compound, system, functional, remark, ⁶⁷Zn Fermi contact parameter a [MHz], ⁶⁷Zn dipolar hyperfine coupling T (A∥ = a_iso + 2T) [MHz]
ZnO, "nearest-neighbor V(Zn)–In(Zn) pair, charge 0, spin 1/2, about C1 symmetry, nucleus: Zn with 4 O at 1.93 to 2.00 Å, 2.0 Å from the atom with the most spin", DD-PBE0 on HSE06 geometries, the isotropic part lacks core polarization, -18.7, -1.78